First-principles data

- Mo2PtCu intermetallic (Pmm2): PET-OMat-S (machine-learned potential) lowest ω_opt(Γ) (< 0 if imaginary) 85.58 cm⁻¹
- Li3UO4 (lithium uranium oxide) (I4/mmm), [100] axis strained uniaxially by +1%: HISS total magnetic moment per atom 0.1 μB per atom
- ScGaAl2O6 (scandium gallium aluminum oxide) (R3m): N12 average high-frequency dielectric constant 3.752, polarization-averaged long-wavelength refractive index 1.937, birefringence (ne − no) -0.071
- Ga3BSb4 (R3m): PET-OMat-S (machine-learned potential) atomic volume 27 Å³ per atom
- Ti2N2O (I4/mmm), with the lattice vectors of Zr2N2O: r²SCAN mean nearest-neighbour (NN) spacing 2.038 Å, ⟨d⟩ from the Ti site to its 5 NNs 2.121 Å
- Mg2Sn2Se3Te (Cm), (100) biaxial strain, ε = -3%: PBEsol E_strain 10.97 meV per atom, average in-plane normal stress (+ tensile, − compressive) -2.439 GPa
- K2ZnGeCl6 (R3), (10-10) biaxial strain, ε = +1.5%: PBEsol atomic volume 31 Å³ per atom
- Mg2PbSiPAs3 (P1): PET-OMAD-S (machine-learned potential) Voigt–Reuss–Hill shear modulus 20.56 GPa, Hill Young's modulus EH 54.60 GPa, Poisson's ratio (Voigt–Reuss–Hill average) 0.328, polycrystalline longitudinal sound velocity 4.264 km s⁻¹, transverse elastic wave velocity in the polycrystal 2.157 km s⁻¹, θD from the mean sound velocity 245.1 K
- ZrRhBi (F-43m), -1% biaxial strain in the (001) plane: r²SCAN lowest ω_opt(Γ) (< 0 if imaginary) 155.9 cm⁻¹, average high-frequency dielectric constant 17.14, polarization-averaged long-wavelength refractive index 4.140
- Ir3In2Al (P4/mmm): HSE06 lowest ω_opt(Γ) (< 0 if imaginary) 64.09 cm⁻¹
- Mn6N (P-31m): HSE06 (remark: without LO-TO splitting) maximum zone-center phonon frequency (no LO-TO splitting) 661 cm⁻¹
- Hf3Te2 (hafnium telluride) (I4/mmm), (001) biaxial strain, ε = +0.75%: r2SCAN+D3(BJ) N(E) within ~0.2 eV of EF 0.456 states/eV per atom, E_strain 1.848 meV per atom, average in-plane normal stress (+ tensile, − compressive) 1.672 GPa